Task: estimate the r²SCAN result for an O atom (bonded to 2 In and 1 Ga; 3.87 Å from the defect) at interstitial H (charge +1; as a hydroxyl; nearest metals Ga at 2.5 Å, Ga at 2.6 Å, In at 2.6 Å, Ga at 2.9 Å and Zn at 3.1 Å) in amorphous InGaZnO4 (remark: such values missed their lab check; a learned potential made the glass).
Answer: ¹⁷O C_Q 5.86 MHz and EFG asymmetry parameter η 0.30